DFT (PBE) gives a (11-20) slab of AgCrS2 (No. 160) (7.1 Å film) a surface energy of 0.6 J/m². DFT-LDA predicts that the (010) surface of RuRhCoAl3 (Amm2) (8.3 Å film) (remark: doubtful: it includes the strain energy of another functional's geometry) has a surface energy of 2.6 J/m². PW91 predicts that the (110) surface of ZnO (F-43m) (11.5 Å film) (remark: doubtful: it includes the strain energy of another functional's geometry) has a surface energy of 0.9 J/m². DFT (r2SCAN) predicts that a (100) slab of In3Mg (No. 139) (6.9 Å film) has a surface energy of 0.5 J/m². PBE+D3(BJ) predicts that a (110) slab of BiLiMg (No. 216) (9.2 Å film) (remark: doubtful: the cells may differ in a second way, such as a distortion that only some of them made, so their differences needn't come from the stated change) has an electron affinity of 3.3 eV. DFT (PBEsol) gives a 2D sheet of Bi3S2SbTe4 a mean distance to the nearest neighbour of 2.919 Å, a height between the outermost atoms of 7.384 Å, a lattice constant a of 4.187 Å, a lattice constant b of 7.267 Å and a mean distance from S to its 3 nearest neighbours of 2.844 Å. DFT-LDA predicts that a (11-20) slab of AlAsGaSb (No. 156) (8.3 Å film) has a surface energy of 0.6 J/m². DFT (r2SCAN) gives ordered Mg0.5Zn0.5O (No. 65) a volume of 12 Å³ per atom. DFT (r2SCAN) gives MoS2Te2Ti (No. 187) (remark: doubtful) a density of states within about 0.4 eV of the Fermi level of 0.576 states/eV per atom. DFT (PBEsol) predicts that ClNNaSc (No. 160) has a lattice constant a of 3.378 Å and a lattice constant c of 19.12 Å. revPBE gives a (001) slab of F4K2Pd (No. 139) (12.8 Å film) (remark: doubtful) a density of states within about 0.2 eV of the Fermi level of 0.264 states/eV per atom. DFT-LDA predicts that C4Hf2NNbTi2 (No. 44) (remark: doubtful: it includes the strain energy of another functional's geometry) has an energy of mixing from Hf2Ti2NbN5 and Hf2Ti2NbC5 in the Imm2 structure of -33.38 meV/atom. DFT (PBE) predicts that the (11-20) surface of Al2O3 (R-3) (7.3 Å film) has an electron affinity of 3.7 eV. As measured, Al2O3 (phase not stated) has an electron affinity of 1.92 eV. PBE0@PBE gives a 2D sheet of Hf3Se5Te an electron affinity of 4.2 eV. B3LYP predicts that a (010) slab of AlN2OTa (No. 9) (9.2 Å film) has an electron affinity of 3.3 eV. DFT (r2SCAN) predicts that N on the O site (NO) (next to 4 Al) in Al4O8Sn (No. 12) (1 in 24) has a net spin moment of the cell of 1 μB and a largest spin moment on one atom of 0.528 μB. DFT (PBE) predicts that Li on the Mg site (LiMg) in Mg3Sc (No. 221) (1 in 24) has a density of states within about 0.4 eV of the Fermi level of 0.851 states/eV per atom. DFT (r2SCAN) gives IrO8Ru3 (No. 12) a density of states within about 0.4 eV of the Fermi level of 0.477 states/eV per atom. WC gives N substituting for O (4-fold site) in monoclinic HfO2 (P21/c) (12.5% N) a net spin moment of the cell of 1 μB and a largest spin moment on one atom of 0.228 μB. DFT-LDA gives Te on the S site (TeS) (site 2 of 5) in Cd2MgS5Zn2 (No. 160) (1 in 20) (remark: doubtful: it includes the strain energy of another functional's geometry) a substitution energy of 1.8 eV. DFT-LDA gives TiTaSi4 (Amm2) a density of states within about 0.2 eV of the Fermi level of 0.445 states/eV per atom. SevenNet-l3i5 (machine-learned potential) predicts that a (10-10) slab of wurtzite GaN (5.5 Å film) has a surface energy of 1.4 J/m². PBE0@PBE predicts that the (0001) surface of alpha-quartz SiO2 (P3121) (12.9 Å film) has an electron affinity of 3.8 eV. In experiments on SiO2 (phase not stated), the electron affinity is 0.9 eV. DFT (PBEsol) predicts that B2FeNi (No. 38) has a lattice constant a of 2.992 Å, a lattice constant b of 2.852 Å and a lattice constant c of 7.262 Å. DFT-LDA predicts that a neutral Sn vacancy in SnSi3 (Pmn21) (32-atom cell, Sn-rich) (remark: doubtful: it includes the strain energy of another functional's geometry) has a formation energy of 3.7 eV. revPBE predicts that Al on the Sn site (AlSn) (site 2 of 3) in Ge2N8SiSn3 (No. 6) (1 in 6) (remark: doubtful: the moment doesn't fit the electron count, so bands are partly filled on this k-mesh) has a net spin moment of the cell of 0.755 μB and a largest spin moment on one atom of 0.189 μB. rev-vdW-DF2 predicts that Hg on the Ag site (HgAg) (9-fold site) in Ag4In6Rb (No. 187) (8.33% Hg) has a density of states within about 0.4 eV of the Fermi level of 0.379 states/eV per atom. DFT-LDA predicts that a film with its surfaces parallel to the (110) planes of Au3CuIn2 (about 8 Å thick, with Ga for the outermost In) has a density of states within about 0.2 eV of the Fermi level of 0.361 states/eV per atom. DFT (PBE) gives F on the O site (FO) in Br2Na4O (No. 139) (1 in 5) a calculated widest gap near the Fermi level of 1.858 eV and a calculated gap between filled and empty levels of 0.000 eV. PET-OMat-S+D3(BJ) (machine-learned potential) predicts that BrCa2Cl5Cs2 (No. 139) has an elastic Debye temperature of 219.2 K. DFT (PBEsol) predicts that a (311) slab of antifluorite Li2Te (No. 225) (11.8 Å film) has a calculated band gap of 2.1 eV. DFT (PBE) gives the (100) surface of Co2GeSi (C2/m) (17.3 Å film) a mean distance to the nearest neighbour of 2.331 Å, a distance between the film's outermost nuclei of 15.92 Å and a shortest distance between two atoms of 2.261 Å.